{"formula": "α-cristobalite SiO2(101) with 4.9 single silanols per nm²", "case": "band of the Si-O stretch of O bonded to Ge and Si (mixed with the bend of OH bonded to Ge; Ge-O stretch of O bonded to Ge and Si; 2 modes per cell) at the reacting site before the step Ge-O-H* + Hf(NMe2)4 → Ge-O-Hf(NMe2)3* + HNMe2 (earlier: GeCl4 binds at O-H and loses Cl as HCl, then H2O replaces the grafted group's Cl with OH, releasing HCl (three times)), 1.6 nm² cell", "xc": "r2SCAN+rVV10", "remark": "such values missed their lab check in r2SCAN+rVV10", "intensity-weighted band centre (harmonic) [1/cm]": 1123, "harmonic wavenumber with deuterium substituted for hydrogen [1/cm]": 987}